At the DFT-PBEsol level, rhombohedral CdGeBr6 (space group #148) shows a formation enthalpy of -0.68 eV/atom.
According to DFT (LDA), Ba2CaS3 (space group P-3m1) has a formation enthalpy of -2.22 eV/atom.
At the DFT (LDA) level, tetragonal Mg2ScSn (space group #123) shows a formation enthalpy of -0.44 eV/atom.
At the DFT-r2SCAN level, rhombohedral GaAlSb2 (space group #160) shows a formation enthalpy of -0.24 eV/atom.